DFT results

At the r²SCAN level, InSbO2 (R-3m) shows a density of 6.967 g/cm³, a mean distance to the nearest neighbour of 2.221 Å, a lattice constant a of 3.312 Å, a lattice constant c of 20.21 Å and a mean distance from the Sb site to its 2 nearest neighbours of 2.276 Å.
At the r²SCAN level, ordered In0.25Ga0.75P0.25Sb0.75 (Amm2) shows a density of 5.302 g/cm³, a mean distance to the nearest neighbour of 2.580 Å, a lattice constant a of 4.295 Å, a lattice constant b of 8.607 Å, a lattice constant c of 12.20 Å and a mean distance from the Sb site to its 4 nearest neighbours of 2.684 Å.